First-principles data

Q: What does LAK with a full core hole on r2SCAN geometries give for an O atom (neighbours Zn at 1.94 Å (which has 4 O), In at 2.06 Å (5 O), In at 2.10 Å (6 O)) in amorphous InZnO_x (In/Zn = 1/2) (no defects, quench #2, broadening = 1 eV, energy calibrated to expt. ZnO peak) (remark: such values missed their lab check; a learned potential made the glass)?
A: The O K-edge absorption onset at a cross section of 0.25 Mb is 531.51 eV, the E_centroid (O K-edge XAS, 528–548 eV) is 538.22 eV, the energy position of peak 1 of 2 in the O K-edge X-ray absorption near-edge structure is 533.1 eV and the O K-edge photoabsorption peak location (no. 2 of 2) is 537.0 eV.

Task: estimate the r2SCAN with a full core hole result for an O atom (neighbours In at 2.22 Å (which has 6 O), In at 2.22 Å (5 O), In at 2.25 Å (6 O), In at 2.29 Å (5 O); 2.43 Å from the defect) at an O vacancy (charge +2; the missing O was bonded to 3 In; nearest metals In at 2.3 Å, In at 2.4 Å, In at 2.4 Å, In at 3.2 Å and In at 3.5 Å) in amorphous InZnO_x (In/Zn = 5/1) (1 eV line broadening, absolute energy scale set by the measured peak of ZnO) (remark: such values missed their lab check; a learned potential made the glass).
Answer: O K-edge absorption onset at a cross section of 0.25 Mb 531.26 eV, E_centroid (O K-edge XAS, 528–548 eV) 538.23 eV, energy position of peak 1 of 3 in the O K-edge X-ray absorption near-edge structure 532.6 eV, O K-edge photoabsorption peak location (no. 2 of 3) 538.7 eV and O K-edge XAS peak energy E_peak (3rd of 3) 540.6 eV

Q: What does r2SCAN with half a core hole give for an O atom (neighbours Ga at 1.89 Å (which has 3 O), Ga at 1.89 Å (5 O), Zn at 1.96 Å (4 O); 3.18 Å from the defect) at an O vacancy (charge 0; the missing O was bonded to 2 Ga and 1 Zn; nearest metals Zn at 1.5 Å, Ga at 1.9 Å, Ga at 2.4 Å, Ga at 2.9 Å and Zn at 3.2 Å) in amorphous Ga-Zn oxide (Ga:Zn = 1:2) (1 eV broadening, energy scale calibrated to ZnO's measured peak) (remark: such values missed their lab check; a learned potential made the glass; includes a lasting rearrangement of the glass)?
A: The O K-edge absorption onset at a cross section of 0.25 Mb is 532.10 eV, the E_centroid (O K-edge XAS, 528–548 eV) is 539.01 eV, the energy position of peak 1 of 3 in the O K-edge X-ray absorption near-edge structure is 534.9 eV, the O K-edge photoabsorption peak location (no. 2 of 3) is 537.8 eV and the O K-edge XAS peak energy E_peak (3rd of 3) is 544.7 eV.

Task: estimate the r2SCAN with a full core hole result for an O atom (neighbours Ga at 1.82 Å (which has 4 O), Ga at 1.96 Å (4 O), Zn at 2.07 Å (6 O)) in amorphous Ga-Zn oxide (Ga:Zn = 5:1) (defect-free, quenched sample 6, 1 eV broadening, energy scale calibrated to ZnO's measured peak) (remark: such values missed their lab check; a learned potential made the glass).
Answer: O K-edge absorption onset at a cross section of 0.25 Mb 531.85 eV, E_centroid (O K-edge XAS, 528–548 eV) 538.63 eV, energy position of peak 1 of 2 in the O K-edge X-ray absorption near-edge structure 533.4 eV and O K-edge photoabsorption peak location (no. 2 of 2) 541.3 eV